Ba2InO3Cl [P4/nmm], (100) surface, 10.5 Å film
functional: r²SCAN
mean distance to the nearest neighbour: 2.401 Å
distance between the film's outermost nuclei: 8.828 Å
shortest distance between two atoms: 2.057 Å

Ir7NiSnGe3 [Cm]
functional: HSE
density of states within about 0.4 eV of the Fermi level: 0.395 states/eV per atom